cubic LaH2 | PBEsol | D(E) averaged from about 0.2 eV below to about 0.2 eV above EF 0.315 states/eV per atom | average Fermi velocity 5.115 10⁵ m/s | isotropic shear modulus μ (Hill approximation) 32.94 GPa | E_Hill 84.92 GPa | stiffness matrix element C11 92.22 GPa | stiffness matrix element C12 54.42 GPa
Ge2Si in I41/amd, +3% (001) biaxial strain | GFN1-xTB (tight binding) | atomic volume 24.2 Å^3/atom
cubic Rb2S | WC (remark: doubtful) | direction-averaged hole mass mh (harmonic mean) 2.542 m_0
ZrTaCN in P4/mmm | LDA | atomic volume 11.1 Å^3/atom